formula, space group, case, functional, result
Nb3GaN, Cmcm, -, SCAN+rVV10, mean density of states in a window of roughly ±0.2 eV centred on E_F 0.461 states/eV per atom
Ca3In3Sn2VO14, P321, -, mBJ, strong-absorption edge at α = 10 × 10⁴ cm⁻¹ 3.085 eV; reflectance R at λ = 589 nm 10.41 %; 589 nm refractive index 1.953; 193 nm refractive index 1.665; extinction coefficient at 193 nm 0.677
FeNi2S4, C2/m, -, LDA, mean density of states in a window of roughly ±0.2 eV centred on E_F 0.782 states/eV per atom; degree of spin polarisation around E_F -6.56 %; max. atomic spin moment m_s 0.134 μB
Ta2Mn3Al, Cmmm, +1.2% biaxial strain in the (001) plane, PBEsol, cell parameter a 4.241 angstrom; unit-cell edge length b 12.78 angstrom; unit-cell edge length c 3.004 angstrom; calculated density 11.29 g cm⁻³; average nearest-neighbor distance 2.577 angstrom; minimum distance from Al to its nearest neighbors 2.599 angstrom